Within CCSD(T)//PBE0-D3(BJ), the gas-phase reaction MgCp2(AsH3) → MgCp2 + AsH3 (remark: not checked against measurements; a ligand is only loosely held) is found to have a bond dissociation enthalpy at 298 K of 8.3 kJ/mol.

Within ωB97M-V/C-PCM//B3LYP-D4, the aqueous cleavage of the Si-Sb bond of SiH2(OH)-SbH2 (a cluster model of antimony-doped silicon) by OH⁻ (3 additional explicit H₂O, etchant at 1 mol L⁻¹, associative reaction path) (remark: this method missed its lab check; in ωB97M-V/SMD it lies below a neighboring minimum, so is no barrier from that side) is found to have a Gibbs energy of the second transition state relative to the separated reactants (Si-Sb breaks, 25 °C) of -17.5 kJ/mol.

Within DFT-r2SCAN, the I2-type BSF on (0001) in indium monophosphide (space group P6_3mc) is found to have a fault energy of -21.6 mJ/m² and a fault energy before relaxation of -21.2 mJ/m².

*Al(CH3CH(CH2)CH3)2 + *CuCl → *Al(CH3CH(CH2)CH3)2Cl + *Cu over θ-CuAl2(001) (Al-terminated) was studied in optB88-vdW//rev-vdW-DF2 (remark: this method puts whole depositions too far uphill; the surface itself rearranges), where its reaction energy (each species adsorbed separately) equals -0.29 eV.

Within DFT-r2SCAN, a Zn atom (bonded to 5 O; to 4 O without the defect; 3.98 Å from the defect) at an O vacancy (charge +2; the missing O was bonded to 2 In and 1 Zn; nearest metals In at 2.2 Å, In at 2.5 Å, Zn at 2.7 Å, Ga at 3.4 Å and Ga at 3.5 Å) in amorphous multicomponent oxide with In, Ga and Zn cations in a mole ratio of 1:3:2 (remark: such values missed their lab check; a learned potential made the glass; includes a lasting rearrangement of the glass) is found to have a quadrupole coupling C_Q of ⁶⁷Zn of -18.9 MHz and a field-gradient asymmetry η of 0.75.

The reaction O-H* + GeH4 → O-GeH3* + H2 on amorphous HfO2 with 6.7 OH/nm² (1.19 nm² supercell, gas pressure 10 Pa) was studied in transition-state theory on r²SCAN+rVV10 (remark: this method missed its lab check on sticking probabilities; one patch of a glass that a learned potential made), where its Arrhenius activation energy of the reaction from the adsorbed state (250 °C) equals 1.46 eV, its log10 of the prefactor of the reaction from the adsorbed state in s⁻¹ (250 °C) equals 10.3, its log10 of the rate constant of the reaction from the adsorbed state in s⁻¹ (250 °C) equals -3.7, its log10 of the reverse rate constant in s⁻¹ (250 °C) equals -0.6 and its log10 of the reaction probability per collision (250 °C) equals -14.8.

Within DFT-r2SCAN, the chromium interstitial in IGZO (space group R3m) (remark: a lower state may be missing; the guest may have taken a host atom's site) is found to have a unpaired electrons (charge +5) of 1, a unpaired electrons (charge +4) of 2, a local moment on the Cr atom (charge +5, in its PAW sphere) of 1.01 μB and a local moment on the Cr atom (charge +4, in its PAW sphere) of 1.84 μB.

Within DFT-r2SCAN, Ga replacing Al at an edge-type threading dislocation with an a-type Burgers vector in aluminium nitride (space group P6_3mc) (Burgers vector 1/3⟨11-20⟩, line along [0001], glide plane (1-100), core structure: 4 ring, one defect per 10.0 Å of line) (remark: not checked against measurements) is found to have a transition level above the bulk valence band (0/-1, at the core) of 2.85 eV.